| crystal | symmetry | functional | result | expt. |
|---|---|---|---|---|
| SrSO4 | F-43m | HSE | calculated band gap 5.54 eV | - |
| KAlS<sub>2</sub>O<sub>8</sub> | P-3 | r2SCAN+rVV10 | bulk modulus 36 GPa | - |
| UO<sub>3</sub> | P2/m | HSE | calculated band gap 3.56 eV | UO3 (phase not stated): band gap 2.3 eV |
| FeCs<sub>2</sub>O<sub>4</sub> | C2/m | r2SCAN+U | energy of formation -1.39 eV per atom | - |